First-principles data

compound	case	theory	remark	area-normalised count of contacts from film scandium to electrode titanium [per nm²]	shortest distance from a film scandium atom to an electrode titanium atom [Å]	avg. contact length, film Sc to electrode Ti [Å]	area-normalised count of contacts from film aluminum to electrode titanium [per nm²]	shortest distance from a film aluminum atom to an electrode titanium atom [Å]	avg. contact length, film Al to electrode Ti [Å]
zero-bias junction of w-Al0.67Sc0.33N(0001) with Ti-terminated TiN(111) on both sides	8 cation planes thick, ordered alloy with zigzag chains of the rarer cation, rock-salt TiN strained to fit the film, single domain, with 1/3 O added for each outermost cation at its top interface, polarized away from the top interface, at the interface that the polarization points toward	r2SCAN+rVV10	not checked against measurements; the electrode is strained by up to 5.6%; an interface reacted	25.3	2.77	3.69	21.7	3.02	3.04